Computed values

SOGGA11 predicts that tetragonal OsCuC5N6O (space group I4mm) has a net moment of 0.07 μB per atom.